Simulation summary

At the transition-state theory on ωB97M-V//r2SCAN+rVV10 level, the reaction O-H* + AlMe2(OiPr) → O-AlMe2* + iPrOH (AlMe2(OiPr) = isopropoxodimethylaluminium) at a full inhibitor layer of bis(dimethylamino)dimethylsilane (bound by SiMe2(NMe2)2 + H* → SiC4H12N* + C2H7N; 2.1 per nm²) on amorphous SiO2 with 4.1 OH per nm² (1.45 nm² cell, gas at 10 Pa) (remark: not checked against measurements; from a constrained structure, not a true saddle; one patch of a glass that a learned potential made; the slab has a lower form; the top may be a constrained point on the way into the layer; with estimated vibrations) shows an Arrhenius E_a of the reaction from the adsorbed state at 250 °C of 0.62 eV, a decadic logarithm of the rate coefficient in s⁻¹ for reaction out of the adsorbed state at 250 °C of 7.1, a common logarithm of the rate coefficient for the reverse process (per second) at 250 °C of 6.7 and a decadic logarithm of the reaction probability per incident molecule at 250 °C of -1.0.
At the transition-state theory on r2SCAN+rVV10 level, the reaction RuCp2 → C10H9Ru* + H* (by C-H scission; RuCp2 = bis(cyclopentadienyl)ruthenium) on bare (110) face of NiAl (0.92 nm² cell, gas at 10 Pa) (remark: this method missed its lab check on sticking probabilities) shows an Arrhenius E_a of the reaction from the adsorbed state at 250 °C of 0.64 eV, a log10 of the pre-exponential factor for the reaction from the adsorbed state in s⁻¹ at 250 °C of 12.6, a decadic logarithm of the rate coefficient in s⁻¹ for reaction out of the adsorbed state at 250 °C of 6.5, a common logarithm of the rate coefficient for the reverse process (per second) at 250 °C of 6.1 and a decadic logarithm of the reaction probability per incident molecule at 250 °C of -4.2.
At the transition-state theory on optB88-vdW//r2SCAN+rVV10 level, the reaction MoO2(acac)2 → MoO(acac)2* + O* (MoO2(acac)2 = bis(acetylacetonato)dioxomolybdenum) at a full inhibitor layer of aniline (bound by aniline → C6H6N* + ½ H2; 2.6 per nm²) on bare Mo(110) (1.54 nm² cell, gas at 10 Pa) (remark: not checked against measurements; from a constrained structure, not a true saddle; with estimated vibrations) shows an Arrhenius E_a of the reaction from the adsorbed state at 250 °C of 0.91 eV, a decadic logarithm of the rate coefficient in s⁻¹ for reaction out of the adsorbed state at 250 °C of 0.7, a common logarithm of the rate coefficient for the reverse process (per second) at 250 °C of -1.1 and a log10(r_fwd / s⁻¹) per site at 250 °C, reverse reaction neglected of -2.0.
At the transition-state theory on rev-vdW-DF2//r2SCAN+rVV10 level, the reaction [C5H7O2]* + HfCp2Cl2 → Cl* + [C5H7O2]Hf(C5H5)2Cl* (HfCp2Cl2 = dichlorobis(cyclopentadienyl)hafnium) at a full inhibitor layer of acetylacetone (enol) (bound by Hacac → C5H7O2* + ½ H2; 2.7 per nm²) on clean Cu(111) (1.48 nm² cell, gas at 10 Pa) (remark: not checked against measurements; a higher saddle may lie on the way; an unconfirmed saddle; with estimated vibrations) shows an Arrhenius E_a of the reaction from the adsorbed state at 250 °C of 0.84 eV, a decadic logarithm of the rate coefficient in s⁻¹ for reaction out of the adsorbed state at 250 °C of 4.5 and a log10(r_fwd / s⁻¹) per site at 250 °C, reverse reaction neglected of -3.8.
At the transition-state theory on r2SCAN+rVV10 level, the reaction Si-H* + BuSH → Si-SBu* + H2 (BuSH = butanethiol) on Si0.5Ge0.5(100)-(2×1), with one H on each dimer atom (1.22 nm² cell, gas at 10 Pa) (remark: this method missed its lab check on sticking probabilities; one random arrangement of the alloy) shows an Arrhenius E_a of the reaction from the adsorbed state at 250 °C of 1.46 eV, a log10 of the pre-exponential factor for the reaction from the adsorbed state in s⁻¹ at 250 °C of 11.9, a decadic logarithm of the rate coefficient in s⁻¹ for reaction out of the adsorbed state at 250 °C of -2.2, a common logarithm of the rate coefficient for the reverse process (per second) at 250 °C of -9.0 and a decadic logarithm of the reaction probability per incident molecule at 250 °C of -16.0.
According to transition-state theory on HSE06-D3(BJ)//r2SCAN+rVV10, the reaction [C5H7O2]* + HfCp2Me2 → Me* + [C5H7O2]Hf(C5H5)2Me (HfCp2Me2 = bis(cyclopentadienyl)dimethylhafnium) at a full inhibitor layer of acetylacetone (enol) (bound by Hacac + NH2* → C5H7O2* + NH3; 3.4 per nm²) on amorphous Si₃N₄ surface with 4.3 NH₂ nm⁻² and 4.3 NH nm⁻² (1.16 nm² cell, gas at 10 Pa) (remark: not checked against measurements; from a constrained structure, not a true saddle; its edge-sharing tetrahedra may be unusually reactive; one patch of a glass that a learned potential made; the slab has a lower form; with estimated vibrations) has an Arrhenius E_a of the reaction from the adsorbed state at 250 °C of 5.25 eV, a decadic logarithm of the rate coefficient in s⁻¹ for reaction out of the adsorbed state at 250 °C of -39.7 and a decadic logarithm of the reaction probability per incident molecule at 250 °C of -51.2.
At the transition-state theory on optB88-vdW//r2SCAN+rVV10 level, the reaction N-H* + BCl3 → N-BCl2* + HCl on amorphous Si₂N₂O substrate exposing 1.7 NH₂, 3.4 OH and 3.4 NH sites per square nanometer (1.18 nm² cell, gas at 10 Pa) (remark: r2SCAN+rVV10 missed its lab check on sticking probabilities; includes a surface proton's move; its edge-sharing tetrahedra may be unusually reactive; one patch of a glass that a learned potential made; the slab has a lower form; with estimated vibrations) shows an Arrhenius E_a of the reaction from the adsorbed state at 250 °C of 0.70 eV and a decadic logarithm of the rate coefficient in s⁻¹ for reaction out of the adsorbed state at 250 °C of 6.5.
According to transition-state theory on optB88-vdW//r2SCAN+rVV10, the reaction C6H9* + H2O → hexyne + OH* at a full inhibitor layer of 3-hexyne (bound by hexyne → C6H9* + ½ H2; 3.2 per nm²) on clean Ru(0001) (1.57 nm² cell, gas at 10 Pa) (remark: r2SCAN+rVV10 missed its lab check on layers' densities and losses; a higher saddle may lie on the way) has an Arrhenius E_a of the reaction from the adsorbed state at 250 °C of 0.73 eV, a decadic logarithm of the rate coefficient in s⁻¹ for reaction out of the adsorbed state at 250 °C of 5.7, a common logarithm of the rate coefficient for the reverse process (per second) at 250 °C of 3.1 and a decadic logarithm of the reaction probability per incident molecule at 250 °C of -15.0.
According to transition-state theory on optB88-vdW//r2SCAN+rVV10, the reaction Hf(NMe2)4 → C8H23HfN4* + H* (by C-H scission; Hf(NMe2)4 = tetrakis(dimethylamido)hafnium) at a full inhibitor layer of (dimethylamino)trimethylsilane (bound by SiMe3(NMe2) → SiC3H9* + C2H6N*; 1.3 per nm²) on clean C54-TiSi₂(001) (1.57 nm² cell, gas at 10 Pa) (remark: not checked against measurements; the slab has a lower form; with estimated vibrations) has an Arrhenius E_a of the reaction from the adsorbed state at 250 °C of 1.04 eV, a decadic logarithm of the rate coefficient in s⁻¹ for reaction out of the adsorbed state at 250 °C of -1.9, a common logarithm of the rate coefficient for the reverse process (per second) at 250 °C of 7.8 and a decadic logarithm of the reaction probability per incident molecule at 250 °C of -13.2.
According to transition-state theory on r2SCAN+rVV10, the reaction Ru(dmbd)(CO)3 → Ru(dmbd)(CO)2* + CO (Ru(dmbd)(CO)3 = tricarbonyl(2,3-dimethylbutadiene)ruthenium) on amorphous MoO₃, OH coverage 4.1 nm⁻² (native MoOx model) (1.46 nm² cell, gas at 10 Pa) (remark: this method missed its lab check on sticking probabilities; an approximate top, which may be no true saddle; an electron probably moves on adsorption; its electronic state is in doubt; one patch of a glass that a learned potential made) has an Arrhenius E_a of the reaction from the adsorbed state at 250 °C of 0.98 eV, a log10 of the pre-exponential factor for the reaction from the adsorbed state in s⁻¹ at 250 °C of 13.4 and a decadic logarithm of the rate coefficient in s⁻¹ for reaction out of the adsorbed state at 250 °C of 3.9.
At the transition-state theory on r2SCAN+rVV10 level, the reaction O-H* + Hf(MeCp)2Me(OMe) → O-Hf(MeCp)2Me* + MeOH (Hf(MeCp)2Me(OMe) = methoxo(methyl)bis(methylcyclopentadienyl)hafnium) at a full inhibitor layer of bis(dimethylamino)dimethylsilane (bound by SiMe2(NMe2)2 + H* → SiC4H12N* + C2H7N; 1.7 per nm²), less one molecule per cell, on amorphous HfO2 with 6.7 OH per nm² (1.19 nm² cell, gas at 10 Pa) (remark: not checked against measurements; one patch of a glass that a learned potential made; with estimated vibrations) shows an Arrhenius E_a of the reaction from the adsorbed state at 250 °C of 1.03 eV, a log10 of the pre-exponential factor for the reaction from the adsorbed state in s⁻¹ at 250 °C of 9.8, a decadic logarithm of the rate coefficient in s⁻¹ for reaction out of the adsorbed state at 250 °C of -0.1 and a decadic logarithm of the reaction probability per incident molecule at 250 °C of -6.5.
According to transition-state theory on optB88-vdW//r2SCAN+rVV10, the reaction [C4H12NSi]H* + MoO2Cl2 → [C4H12NSi]MoO2Cl* + HCl at a full inhibitor layer of bis(dimethylamino)dimethylsilane (bound by SiMe2(NMe2)2 + 2 H* → SiC4H13N* + C2H7N; 2.0 per nm²) on model native oxide of W: a-WO₃, 4.1 OH nm⁻² (1.46 nm² cell, gas at 10 Pa) (remark: not checked against measurements; from a constrained structure, not a true saddle; one patch of a glass that a learned potential made; other bonds change too; the reference layer relaxed to a lower form; with estimated vibrations) has an Arrhenius E_a of the reaction from the adsorbed state at 400 °C of 0.92 eV, a decadic logarithm of the rate coefficient in s⁻¹ for reaction out of the adsorbed state at 400 °C of 6.3 and a decadic logarithm of the reaction probability per incident molecule at 400 °C of -4.7.
At the transition-state theory on optB88-vdW//r2SCAN+rVV10 level, the reaction Ru(EtCp)2 → C14H17Ru* + H* (by C-H scission; Ru(EtCp)2 = bis(ethylcyclopentadienyl)ruthenium) at a full inhibitor layer of ethanol (bound by EtOH → C2H5O* + ½ H2; 6.7 per nm²) on clean W(110) (1.48 nm² cell, gas at 10 Pa) (remark: not checked against measurements; an unconfirmed saddle; with estimated vibrations) shows an Arrhenius E_a of the reaction from the adsorbed state at 250 °C of 2.00 eV, a decadic logarithm of the rate coefficient in s⁻¹ for reaction out of the adsorbed state at 250 °C of -6.6, a common logarithm of the rate coefficient for the reverse process (per second) at 250 °C of 9.8 and a decadic logarithm of the reaction probability per incident molecule at 250 °C of -18.0.
According to transition-state theory on HSE06-D3(BJ)//r2SCAN+rVV10, the reaction Ru(dmbd)(CO)3 → Ru(dmbd)(CO)2* + CO (Ru(dmbd)(CO)3 = tricarbonyl(2,3-dimethylbutadiene)ruthenium) on Si(100)-(2×1):H with one H per dimer atom (1.18 nm² cell, gas at 10 Pa) (remark: r2SCAN+rVV10 missed its lab check on sticking probabilities; with estimated vibrations) has an Arrhenius E_a of the reaction from the adsorbed state at 250 °C of 1.62 eV, a decadic logarithm of the rate coefficient in s⁻¹ for reaction out of the adsorbed state at 250 °C of -1.7, a common logarithm of the rate coefficient for the reverse process (per second) at 250 °C of 3.2 and a decadic logarithm of the reaction probability per incident molecule at 250 °C of -14.0.
At the transition-state theory on optB88-vdW//r2SCAN+rVV10 level, the reaction O-H* + Ru(tmm)(CO)3 → O-Ru(CO)3(tmm·H)* (Ru(tmm)(CO)3 = tricarbonyl(trimethylenemethane)ruthenium) at a full inhibitor layer of 3-hexyne (bound by hexyne + H* → C6H11*; 3.0 per nm²) on hydroxylated monoclinic ZrO2(-111), with 4.5 bridging OH per nm² (1.33 nm² cell, gas at 10 Pa) (remark: not checked against measurements; a higher saddle may lie on the way; with estimated vibrations) shows an Arrhenius E_a of the reaction from the adsorbed state at 250 °C of 3.47 eV, a decadic logarithm of the rate coefficient in s⁻¹ for reaction out of the adsorbed state at 250 °C of -20.2, a common logarithm of the rate coefficient for the reverse process (per second) at 250 °C of 6.1 and a log10(r_fwd / s⁻¹) per site at 250 °C, reverse reaction neglected of -28.7.
According to transition-state theory on rev-vdW-DF2//r2SCAN+rVV10, the reaction [C4H9O3P]H* + Ru(EtCp)2 → [C4H9O3P]Ru(EtCp)* + EtCpH (Ru(EtCp)2 = bis(ethylcyclopentadienyl)ruthenium) at a full inhibitor layer of butylphosphonic acid (bound by BuPO3H2 → PC4H10O3* + ½ H2; 5.6 per nm²), less one molecule per cell, on bare (100) face of TiN (1.78 nm² cell, gas at 10 Pa) (remark: not checked against measurements; from a constrained structure, not a true saddle; with estimated vibrations) has an Arrhenius E_a of the reaction from the adsorbed state at 250 °C of 6.72 eV, a decadic logarithm of the rate coefficient in s⁻¹ for reaction out of the adsorbed state at 250 °C of -51.2 and a decadic logarithm of the reaction probability per incident molecule at 250 °C of -65.3.
At the transition-state theory on rev-vdW-DF2//r2SCAN+rVV10 level, the reaction O-H* + HfCl4 → O-HfCl3* + HCl at a full inhibitor layer of (dimethylamino)trimethylsilane (bound by SiMe3(NMe2) + H* → SiC3H9* + C2H7N; 3.4 per nm²) on amorphous InGaZnO₄ with 6.9 OH/nm² (1.16 nm² cell, gas at 10 Pa) (remark: not checked against measurements; from a constrained structure, not a true saddle; one patch of a glass that a learned potential made; the slab has a lower form; the true top may be higher; with estimated vibrations) shows an Arrhenius E_a of the reaction from the adsorbed state at 250 °C of 1.63 eV, a decadic logarithm of the rate coefficient in s⁻¹ for reaction out of the adsorbed state at 250 °C of -5.2 and a decadic logarithm of the reaction probability per incident molecule at 250 °C of -19.6.
At the transition-state theory on optB88-vdW//r2SCAN+rVV10 level, the reaction [C4H9O3P]H* + Ru(EtCp)2 → [C4H9O3P]Ru(EtCp)* + EtCpH (Ru(EtCp)2 = bis(ethylcyclopentadienyl)ruthenium) at a full inhibitor layer of butylphosphonic acid (bound by BuPO3H2 + OH* → PC4H10O3* + H2O; 4.7 per nm²) on amorphous Ta₂O₅ with 4.7 OH/nm² (1.27 nm² cell, gas at 10 Pa) (remark: not checked against measurements; from a constrained structure, not a true saddle; one patch of a glass that a learned potential made; the slab has a lower form; with estimated vibrations) shows an Arrhenius E_a of the reaction from the adsorbed state at 250 °C of 5.91 eV, a decadic logarithm of the rate coefficient in s⁻¹ for reaction out of the adsorbed state at 250 °C of -44.8 and a decadic logarithm of the reaction probability per incident molecule at 250 °C of -55.1.
At the transition-state theory on optB88-vdW//r2SCAN+rVV10 level, the reaction [C6H5N]H* + HfCl4 → [C6H5N]HfCl3* + HCl at a full inhibitor layer of aniline (bound by aniline → C6H6N* + ½ H2; 2.0 per nm²) on clean Co(0001) (1.47 nm² cell, gas at 10 Pa) (remark: not checked against measurements; from a constrained structure, not a true saddle; the true top may be higher; with estimated vibrations) shows an Arrhenius E_a of the reaction from the adsorbed state at 250 °C of 1.23 eV, a decadic logarithm of the rate coefficient in s⁻¹ for reaction out of the adsorbed state at 250 °C of 1.2 and a decadic logarithm of the reaction probability per incident molecule at 250 °C of 0.0.